{"formula": "interstitial O in amorphous Ga-Zn oxide (Ga:Zn = 1:1)", "case": "at a site where it rests at charge 0 as a peroxide ion, with O bonded to Ga at 1.92 Å, Ga at 1.93 Å, and O bonded to Zn at 2.04 Å, Zn at 2.13 Å", "xc": "HSE06 (relaxed in HSE06)", "remark": "a learned potential made the glass; not checked against measurements, and a related check on crystals missed; one site in one model; may include the glass's own relaxation; a lower form of another sort isn't counted", "acceptor level (-/0) below Ec [eV]": 1.01, "acceptor level (-/0) above Ev [eV]": 1.85}
{"formula": "interstitial oxygen in amorphous InGaZnO4", "case": "at a site where it rests at charge 0 as a peroxide ion, with O bonded to In at 2.22 Å, and O bonded to Ga at 1.92 Å, Ga at 2.08 Å, In at 2.39 Å", "xc": "HSE06", "remark": "a learned potential made the glass; not checked against measurements, and a related check on crystals missed; a single hole may be bound too weakly; one site in one model; a lower form exists; includes a lasting rearrangement of the glass", "double acceptor level (2-/-) below Ec [eV]": 1.33, "double acceptor level (2-/-) above Ev [eV]": 1.32}